First-principles data

| Crystal | Case | Method | Remark | Result |
|---|---|---|---|---|
| slab model of the tetragonal HfO2 (101) surface (P42/nmc, free-standing, 2 cation layers) | reference cell for hkl: 3.6 × 3.6 × 5.2 Å, adsorbate loading per face: 4 H2O per 45 Å² | r2SCAN+rVV10 | not checked against measurements; it may have no barrier to the lower form; sensitive to the arrangement of H; only metastable; the k-mesh can miss a band edge | ionization energy averaged over both surfaces 5.95 eV; electron affinity averaged over both surfaces 1.04 eV; calculated bandgap energy (counting any surface states) 4.9 eV |
| slab model of the tetragonal ZrO2 (100) surface (P42/nmc, free-standing, 8 cation layers) | reference cell for hkl: 3.6 × 3.6 × 5.2 Å, adsorbate loading per face: 1 NH3 per 37 Å² | one-shot HSE06 on r2SCAN+rVV10 orbitals and geometries | not checked against measurements; it may have no barrier to the lower form; sensitive to the arrangement of H; only metastable; the k-mesh can miss a band edge | ionization potential (IP) at the face with the higher vacuum level 6.75 eV; ionisation potential referenced to the lower of the two faces' vacuum levels 5.80 eV; electron affinity (EA) at the higher-vacuum-level face 2.20 eV; electron affinity of the surface with the lower vacuum level 1.26 eV; calculated bandgap energy (counting any surface states) 4.5 eV |
| slab model of the orthorhombic Pca21 Hf0.5Zr0.5O2 (101) surface (free-standing, 8 cation layers) | polar direction c, Hf/Zr/Hf/Zr plane sequence, per 37 Å² cell the positive face gains 1 Cl⁻ and the negative face an equal number of H⁺ | one-shot HSE06 on r2SCAN+rVV10 orbitals and geometries | this method missed its lab check; sensitive to the arrangement of H; the k-mesh can miss a band edge | E_vac − E_VBM(bulk) at the positive polar surface 8.19 eV; ionisation energy I from bulk Ev at the surface with negative bound charge 6.84 eV |
| 8-cation-layer unsupported (112) slab of anatase TiO2 (space group I41/amd) | clean surface | HSE06 on r2SCAN+rVV10 geometries | not checked against measurements; the k-mesh can miss a band edge | ionization energy averaged over both surfaces 8.93 eV; electron affinity averaged over both surfaces 5.15 eV; calculated bandgap energy (counting any surface states) 3.8 eV |